Calculated properties

## CsCl-type LuCd in Pm-3m
GGA-PBEsol results
elastic constant C44: 54.42 GPa
Poisson's ratio (Hill average): 0.301
longitudinal speed of sound in a polycrystal: 3.334 km/s
transverse speed of sound in a polycrystal: 1.779 km/s
elastic Debye temperature: 206.4 K

## ScInGaN3 in P3m1
GGA-PBEsol results
lattice constant a: 3.163 Å
lattice constant c: 7.629 Å
density: 6.820 g/cm³
mean distance to the nearest neighbour: 2.204 Å